RPBE//rev-vdW-DF2 predicts that H2(ad) on a Ru(0001) slab preloaded with 1.9 acac ligands per nm² (1.59 nm² cell, acac: acetylacetonate) (remark: the same calculation in rev-vdW-DF2 missed its lab check on clean surfaces; an adsorbed state may be short-lived; it may split as it lands; the clean surface's cell may differ in width) has a change in adsorbate binding energy from the clean surface (positive = weakened, negative = strengthened) of 0.12 eV.